DFT results

SrAg2Ga (R-3m); PBEsol (remark: doubtful); average DOS within approximately ±0.4 eV of the Fermi level: 0.461 states/eV per atom
CaMg4Y (P-6m2); PW91; average DOS within approximately ±0.4 eV of the Fermi level: 0.835 states/eV per atom
FeCoPtNi9 (P3m1); PBE; average DOS within approximately ±0.4 eV of the Fermi level: 1.266 states/eV per atom; degree of spin polarisation around EF: -63.48 %; highest spin moment of any atom: 2.941 μ_B; Fe2PtNi9–Co2PtNi9 mixing energy (P-3m1 endmembers as reference): -0.246 meV per atom
RuNbO4 (Cmmm); PBEsol; average DOS within approximately ±0.4 eV of the Fermi level: 0.652 states/eV per atom
Ge3Sn (P-4m2), Li_i× center, 32-atom simulation cell; r2SCAN; average DOS within approximately ±0.4 eV of the Fermi level: 0.169 states/eV per atom
TaNbC2 (P4/mmm); LDA; average DOS within approximately ±0.4 eV of the Fermi level: 0.324 states/eV per atom; TaC–NbC mixing energy (Fm-3m endmembers as reference): -3.135 meV per atom
Y3TiO6 (P-62m), P_O center (next to 2 Ti), with 8.33% phosphorus; r2SCAN; average DOS within approximately ±0.4 eV of the Fermi level: 0.270 states/eV per atom; degree of spin polarisation around EF: 54.02 %; total spin magnetic moment of the cell: 0.820 μ_B; highest spin moment of any atom: 0.332 μ_B
V6O7F5 (Amm2), Va_V× center (next to 1 F and 5 O), 36-atom simulation cell; PBEsol; average DOS within approximately ±0.4 eV of the Fermi level: 0.461 states/eV per atom; degree of spin polarisation around EF: 90.77 %; total spin magnetic moment of the cell: 17 μ_B; highest spin moment of any atom: 1.524 μ_B
TiW2HfSi4 (Pmm2); rSCAN; average DOS within approximately ±0.4 eV of the Fermi level: 0.444 states/eV per atom
6R-TaS2 (R3m); rVV10; average DOS within approximately ±0.4 eV of the Fermi level: 0.545 states/eV per atom
Ta2WCN2 (Amm2); revPBE (remark: doubtful); average DOS within approximately ±0.4 eV of the Fermi level: 0.140 states/eV per atom
CsVF4 (P-62m); PBE; average DOS within approximately ±0.4 eV of the Fermi level: 0.477 states/eV per atom; degree of spin polarisation around EF: 100 %; highest spin moment of any atom: 1.831 μ_B
Mo2GaC MAX phase, N_C center, with 12.5% nitrogen; PBE; average DOS within approximately ±0.4 eV of the Fermi level: 0.586 states/eV per atom
NbRu3 (P4/mmm), Cu_Ru center (site 2 of 2), 16.7% Cu-doped, under -1.6% (001) epitaxial strain; PBE; average DOS within approximately ±0.4 eV of the Fermi level: 0.977 states/eV per atom
TiCoNiSi6 (P3m1), Ga_Si center (next to 3 Co, 1 Ni and 6 Si), with 16.7% gallium; AM05; average DOS within approximately ±0.4 eV of the Fermi level: 0.353 states/eV per atom
Ir4ZnAlB4 (C2/m), H_i× center, 30-atom simulation cell; PBEsol; average DOS within approximately ±0.4 eV of the Fermi level: 0.212 states/eV per atom
PtFeCo6 (Fm-3m); PBE; average DOS within approximately ±0.4 eV of the Fermi level: 1.024 states/eV per atom; degree of spin polarisation around EF: -62.18 %; highest spin moment of any atom: 2.886 μ_B
PtIn2 (Fm-3m), Ir substituting for Pt, 1 in 8; r2SCAN; average DOS within approximately ±0.4 eV of the Fermi level: 0.410 states/eV per atom
Ag2Cu3Se4 (P-43m); PBE; average DOS within approximately ±0.4 eV of the Fermi level: 0.636 states/eV per atom
Ti8C5 (R-3m); r2SCAN; average DOS within approximately ±0.4 eV of the Fermi level: 0.471 states/eV per atom
NbMo3S8 (Pmm2), Va_S× center (site 4 of 4), 24-atom simulation cell; PBE+D3(BJ); average DOS within approximately ±0.4 eV of the Fermi level: 0.333 states/eV per atom
Sn3CuO4 (P4mm), Va_Cu× center, 32-atom simulation cell; PBE+D3(BJ); average DOS within approximately ±0.4 eV of the Fermi level: 0.229 states/eV per atom
Nb4BCP2 (P-3m1), Va_C× center, 32-atom simulation cell; PBE; average DOS within approximately ±0.4 eV of the Fermi level: 0.341 states/eV per atom
Bi2O2Te (I4/mmm), neutral Te interstitial, 25-atom cell; PBE; average DOS within approximately ±0.4 eV of the Fermi level: 0.057 states/eV per atom